DFT results

Crystal; Symmetry; System; Method; Remark; Result
bixbyite yttrium(III) oxide; -; substitutional cobalt impurity at the yttrium site, charge +2, spin 3, on the Y site with 6 O at a mean 2.28 Å, about C1 symmetry, nucleus: Co with 4 O at 1.83 to 1.85 Å, part of the defect and with the most spin; HSE06 hybrid DFT; "not checked against measurements; a lower, rearranged state exists; the sign means little, as η is near 1"; "CQ(⁵⁹Co) 38.1 MHz; quadrupolar asymmetry parameter ηQ 0.98"
wurtzite aluminum nitride; P6₃mc; substitutional cobalt impurity at the aluminum site, charge -1, spin 3/2, about C3v symmetry, nucleus: Co with 4 N at 2.02 to 2.03 Å, part of the defect and with the most spin; DD-PBE0 on HSE06 geometries; not checked against measurements; CQ(⁵⁹Co) -6.32 MHz